First-principles data

Q: What does r2SCAN ΔSCF on r2SCAN+rVV10 geometries give for an N atom (in H3N2; bonded to H and N, and to 2 Ta of the surface) of the adsorbed product of the step N2H4 → NHNH2* + H* (N2H4 dissociates at a bond to H) on clean (110) surface of tantalum (adsorbate coverage of 0.81 per nm²) (remark: the product may have lower forms)?
A: The N 1s core-level binding energy (CLBE, Fermi-level reference, aligned to one measured peak) is 399.22 eV.